Simulation summary

formula; symmetry; case; method; result
Mn3Al2B2; Cmmm; spins alternating (100) planes; DFT-PBEsol; "density 5.805 g/cm³; mean distance to the nearest neighbour 2.108 Å"
Ga₂AgNaS₄; I-42m; -; DFT-HSE06; "density 3.721 g/cm³; mean distance to the nearest neighbour 2.380 Å; lattice constant a 5.280 Å; lattice constant c 12.76 Å; mean distance from the S site to its 4 nearest neighbours 2.463 Å"